First-principles data

a complex of one arsenic vacancy and 2 fluorine atoms near the interface of Al2O3 on the cation-terminated In0.5Ga0.5As(001) surface (depth 2.0 Å in In0.5Ga0.5As from interface 1, upper cation-terminated In0.5Ga0.5As(001)/Al2O3 interface) was studied in r2SCAN meta-GGA (remark: one site in one model; a metastable level in HSE06; the same calculation in HSE06 missed its lab check), where its defect transition level (0/-1) above E_V of In0.5Ga0.5As equals 0.16 eV.
a near-interface H interstitial at coherently strained In0.5Ga0.5As on InP(001) (depth 3.1 Å in In0.5Ga0.5As from interface 1, As-bonded (1) at charge +1, Ga-bonded (1) at charge -1) was studied in HISS (remark: one site in one model; one charge is only metastable; the same calculation in HSE06 missed its lab check), where its defect transition level (+1/0) above E_V of In0.5Ga0.5As equals 1.29 eV and its defect transition level (+1/-1) above E_V of In0.5Ga0.5As equals 0.95 eV.